{"formula": "amorphous phase of In-Ga-Zn-O with 1:4:1 cation stoichiometry", "case": "O atom (bonded to 3 Ga at 1.88 to 1.96 Å), defect-free, melt-quenched sample 2", "xc": "LAK on r2SCAN geometries", "remark": "such values missed their lab check; a learned potential made the glass", "nuclear quadrupole coupling constant C_Q of ¹⁷O [MHz]": 5.70}
{"formula": "hydroxylated (111) surface of bixbyite-type Y2O3 with a bridging OH coverage of 3.1 nm⁻²", "case": "surface Y atom (bonded to 5 O, and to N of the adsorbate; 1.1 Å below the adsorbate-free surface's top heavy atom) beside the adsorbed product of the step OH* + aniline → NHPh* + H2O, adsorbate coverage of 0.52 per nm²", "xc": "HSE06 ΔSCF on r2SCAN+rVV10 geometries", "remark": "its lab check passed, but had no case like this; the product may have lower forms; less sure for a transition metal in a compound", "Y 3d5/2 chemical shift referenced to the substrate's own Y 3d5/2 line [eV]": 0.36}
{"formula": "reaction NH3* + O* → NH2* + OH* on Al-terminated Al3Ta(110)", "xc": "harmonic transition-state theory on RPBE//rev-vdW-DF2", "base-10 logarithm of the per-site forward rate constant in s⁻¹ at 200 °C and unit coverages": 8.0, "base-10 logarithm of the per-site forward rate constant in s⁻¹ at 300 °C and unit coverages": 8.6, "base-10 logarithm of the per-site forward rate constant in s⁻¹ at 400 °C and unit coverages": 9.0, "log10(k_rev/s⁻¹) at 300 °C, per site at unit coverages": 6.8}
{"formula": "α-AlF3", "sg": "R-3c", "case": "As_Al, atoms exchanged with reservoirs of the pure elements", "xc": "rev-vdW-DF2 with HSE06 band edges", "remark": "not checked against measurements", "defect formation energy at mid-gap [eV]": 7.34, "q minimizing the formation energy E_f(q) at E_F = E_g/2 above the VBM [e]": 0.00}
{"formula": "the reaction PH2* → PH* + H* on Si-terminated MnP-type RhSi(011) (axes b < a < c)", "xc": "RPBE//rev-vdW-DF2", "remark": "not checked against measurements", "reaction energy for separately adsorbed reactants and products [eV]": -0.22}
{"formula": "Si(100)-(2×1) slab fully F-capped at the dimers, one F per dimer atom", "case": "etch step (*Ge)SiF3 + *Ge-F → *Ge + *Ge + SiF4(g) (SiF4 leaving, with a neighbour's F; once the site has reacted with 2 F2; Ge in place of two of the site's Si neighbours), 1.18 nm^2 surface supercell", "xc": "RPBE//r2SCAN+rVV10", "remark": "not checked against measurements", "energy change of the surface reaction up to the adsorbed products, without desorption [eV]": -1.21}
{"formula": "a-Al2O3 functionalized with OH at 7.2 groups/nm²", "case": "F atom (bonded to Si; F-Si 1.69 Å; one of 3 alike) of intact adsorbed SiF4, adsorbate coverage of 0.90 per nm²", "xc": "PBEsol ΔSCF on r2SCAN+rVV10 geometries", "remark": "its lab check passed, but had no case like this; one small patch, and a learned potential made the glass; the surface is metastable, as it has a lower form; a bond of the surface opens", "F 1s BE (vs. E_vac of the adsorbate-free surface, one-point calibration to experiment) [eV]": 691.06}
{"formula": "O–O-preserving pathway for Ge–N cleavage by H2O2(aq) in a Ge(OH)3-NHGe(OH)3 cluster representing the oxidized surface of germanium nitride", "case": "3 additional explicit water molecules, 1 M etchant, associative mechanism", "xc": "ωB97M-V/SMD//B3LYP-D4", "remark": "this method missed its lab check", "in vacuo electronic energy contribution to the free energy of activation at 25 °C [kJ/mol]": -50.3, "continuum solvation component of the Gibbs free energy barrier at 25 °C [kJ/mol]": 44.3, "contribution of the zero-point energy change to the free energy of activation at 25 °C [kJ/mol]": 2.7, "thermal enthalpy term ΔH‡_therm of the Gibbs energy of activation at 25 °C [kJ/mol]": -5.3, "entropic contribution (−TΔS‡) to the Gibbs free energy of activation at 25 °C [kJ/mol]": 66.4}